Formula, Space group, Case, Theory, Remark, Result
"V_O defect in amorphous Sn-Zn oxide, Sn/Zn = 1/1", -, avg. over sites, r²SCAN + transition-state theory, a learned potential made the glass; not checked against measurements, "log10 of the lowest-barrier hop's rate per second (charge +2, the vacancy moves, at 100 °C) 6.1; log10 of the lowest-barrier hop's rate per second (charge +2, the vacancy moves, at 250 °C) 8.1; log10 of the lowest-barrier hop's rate per second (charge +2, the vacancy moves, at 400 °C) 9.2"
diffusion of the interstitial H along the coincidence interface of C54 TiSi2(001) with bcc Ta(110), -, "matched at 6:15 surface cells, rotated by 10.7°, Ta strained by 1.6% and 0.2%, with a the shortest axis and c the longest", DFT (PBEsol), the same calculation in r2SCAN missed its lab check; an idealized interface, segregation energy from the same defect in bulk TiSi2 (negative if bound) -0.89 eV
beta-Ga₂O₃ (010) (clean surface), -, "C atom (bonded to 3 H and Si; one of 3 alike) of intact adsorbed SiMe3(NMe2), at a coverage of 0.73/nm²", HSE06 ΔSCF on r²SCAN+rVV10 geometries, "its lab check passed, but had no case like this; the surface is metastable, as it has a lower form", "core-level C 1s binding energy (from the vacuum level of the adsorbate-free surface, calibrated to one measured line) 290.13 eV"
ordered AlSb₀.₁₂₅As₀.₈₇₅, "F-43m, no. 216", "S_{Sb}, ordered phase of the alloy", DFT (r2SCAN), -, Bader charge of the S atom (defect charge +1) -1.68 e
amorphous In-Ga-Zn oxide (In:Ga:Zn = 2:1:3), -, "In atom (bonded to 5 O at 2.05 to 2.21 Å), defect-free, quenched sample 7", HSE06 on r²SCAN geometries, "such values missed their lab check, which had only other elements; a learned potential made the glass", quadrupole coupling C_Q of ¹¹⁵In 108 MHz
vacuum-separated ZrO₂ (011) slab containing 12 cation planes and constructed from the non-centrosymmetric orthorhombic structure (space group Pca2_1), -, "c as the polar axis, uptake of 3 H₂O per surface plus transfer of 1 H⁺ from the positive to the negative surface, cell area 38 Å²", one-shot HSE06 on r²SCAN+rVV10 orbitals and geometries, not checked against measurements; the bare film is only metastable, "energy change from the bare film (per cell, taking up H2O, negative if favorable) -8.719 eV"
Ru(0001) with 1 ML of H in fcc sites, -, "C atom (in C8H23N2Si; bonded to 3 H and C; 3.9 Å above the adsorbate-free surface's top heavy atom; one of 2 alike) of reacted SiH2(NEt2)2 (turned into C8H23N2Si (with H from the slab, on Ru)), at a coverage of 0.63/nm²", PBEsol ΔSCF on r²SCAN+rVV10 geometries, not checked against measurements; other products may be lower; the hole is probably overscreened in this small cell, "core-level C 1s binding-energy shift (relative to C bonded to 3 H and C in gaseous SiH2(NEt2)2, after adding the adsorbate-free surface's work function) -0.33 eV"
added carbon atom in amorphous Ta₄N, -, "one model cell, bottleneck saddle of the easiest infinite path, saddle neighbours Ta 2.00/2.04/2.08/2.11 Å, ZPE not included", DFT (r2SCAN), not checked against measurements; for H in metallic glasses such barriers are mostly above the measured ones; a learned potential made the glass, "activation energy of permeation (per atom, from diamond) 1.04 eV; activation energy of diffusion 2.74 eV"
a shorted capacitor of polar (Pca21) Hf0.5Zr0.5O2 (001) between Ti-ended TiN(111) electrodes, -, "8 cation planes thick, ordered alloy, rock-salt TiN strained to fit the film, abrupt single-domain model, polarization counted from cubic fluorite, with Sc in place of all the outermost cations and 1/2 O removed for each outermost cation at its top interface, polarized away from the top interface", spin-polarized r²SCAN+rVV10 on geometries relaxed without spin, the same calculation in HSE06 missed its lab check; the film became distorted at an interface, electron barrier (interface that the polarization points away from) 1.96 eV; electron barrier (interface that the polarization points toward) 0.38 eV; hole barrier (interface that the polarization points away from) 2.63 eV; hole barrier (interface that the polarization points toward) 4.21 eV
P substituting for Ru at the coincidence interface of RuAl(110) with Ti-terminated TiN(111), -, "one solute atom per 1.64 nm², matched at 13:21 surface cells, rotated by 11.3°, TiN strained by 1.7% and -1.2%", DFT (PBEsol), "not checked against measurements; an idealized interface, with no sites tried inside the TiN; a lower, rearranged form isn't counted", segregation energy from a substitutional site in bulk RuAl (negative if bound) (most stable site) -0.77 eV
wet etching of the Si-B bond of SiF₃-BH₃⁻ by OH⁻ (cluster model of B-doped silicon), -, "associative attack at 1 molar etchant, with 3 more water molecules included explicitly", LC-ωPBE-D3(BJ)/SMD//B3LYP-D4, this method missed its lab check; the change with temperature is unreliable; continuum solvation is poor at so high a charge, "log10 of the Eyring rate per bond in s⁻¹ (80 °C, 1 mol/L of etchant) -5.7"
rhodium monosilicide (RhSi), "Pnma, no. 62", "Zn_{Si}, element-rich limits at μi = μi(pure element) or where a vacancy formation energy reaches zero, other compounds neglected", RPBE on r²SCAN geometries, not checked against measurements, "solution energy (Rh-rich, Zn from bulk Zn) -0.19 eV; solution energy (Si-rich, Zn from bulk Zn) 1.39 eV"